epsilon-InSe, Rh-on-In substitution (Rh_In) (site 2 of 2), substitution level 1/16; r2SCAN+D3(BJ); theoretical gap between filled and empty levels 0.000 eV
AgZn2GaSe4 (space group Pm), Cd-on-Ga substitution (Cd_Ga), substitution level 1/4; DFT (LDA); theoretical gap between filled and empty levels 0.000 eV
GeSi5 (space group P63mc), neutral Ge-site vacancy (V_Ge), 48 atoms/cell; DFT-PBEsol (remark: doubtful: the cells may differ in a second way, such as a distortion that only some of them made, so their differences needn't come from the stated change); theoretical gap between filled and empty levels 0.000 eV
Ga4PAs2Sb (space group Amm2), neutral P-site vacancy (V_P), 32 atoms/cell; DFT-HSE06; theoretical gap between filled and empty levels 0.000 eV
stannite-type Cu2HgSiTe4, Pd-on-Si substitution (Pd_Si), substitution level 1/4; DFT-HSE06 (remark: doubtful: the run may have ended in a false, metastable or unconverged electronic or spin state); theoretical gap between filled and empty levels 0.000 eV
Cu2HgSnTe4 (space group I-42m), Ni-on-Sn substitution (Ni_Sn), substitution level 1/4; DFT-r2SCAN (remark: doubtful: the moment doesn't fit the electron count, so bands are partly filled on this k-mesh); theoretical gap between filled and empty levels 0.000 eV
stannite-type Cu2ZnSnSe4, W-on-Cu substitution (W_Cu), substitution level 1/8; r2SCAN+rVV10; theoretical gap between filled and empty levels 0.000 eV
ZnN6 (space group C2), neutral N-site vacancy (V_N) (site 6 of 8), 42 atoms/cell; DFT-r2SCAN; theoretical gap between filled and empty levels 1.280 eV
RbSnBi (space group P63mc), Pb-on-Sn substitution (Pb_Sn), substitution level 1/8; DFT-r2SCAN; theoretical gap between filled and empty levels 0.192 eV
2H-WSe2, Fe-on-W substitution (Fe_W), substitution level 1/8; DFT-HSE06; theoretical gap between filled and empty levels 0.100 eV; net spin moment of the cell 2 μB; largest spin moment on one atom 3.096 μB
Al6As5Sb (space group P3m1), Ti-on-Al substitution (Ti_Al) (site 6 of 6), substitution level 1/24; HSE03; theoretical gap between filled and empty levels 0.803 eV; net spin moment of the cell 1.004 μB; largest spin moment on one atom 0.924 μB
HfZr3S6Se2 (space group P1), neutral S vacancy (site 3 of 6), 24-atom cell; HSE06+D3(BJ) (remark: doubtful: the moment doesn't fit the electron count, so bands are partly filled on this k-mesh); theoretical gap between filled and empty levels 0.000 eV; net spin moment of the cell 1 μB; largest spin moment on one atom 0.099 μB
Ti6Ga2O (space group Fm-3m), neutral interstitial O (O_i), 36 atoms/cell; DFT-HSE06; theoretical gap between filled and empty levels 0.000 eV
Mg2InSbN4 (space group Pmn21), Ag-on-Mg substitution (Ag_Mg), substitution level 1/16; HISS; theoretical gap between filled and empty levels 1.545 eV; net spin moment of the cell 1 μB; largest spin moment on one atom 0.402 μB
PbSnSSe (space group P2/m), Bi substituting for Pb (next to 4 S and 2 Se), 1 in 8; DFT-HSE06; theoretical gap between filled and empty levels 0.000 eV
pyrite-type PdN2 (space group Pa-3), Al substituting for Pd, 1 in 16; DFT-HSE06; theoretical gap between filled and empty levels 0.000 eV